Compound, Space group, System, Theory, Remark, Result
Pd4ZnAg2, Immm, -, r²SCAN, -, volume 15.3 Å³/atom
C11H17NO3, "P1, no. 1", [001] axis strained uniaxially by +1.5%, HSE06+D3(BJ), doubtful, hole mass (harmonic mean over directions) 6.025 m_e